At the PET-MAD-S 1.6 (machine-learned potential) level, SiGe (R-3m) shows an average volume per atom of 21.4 Å³ per atom.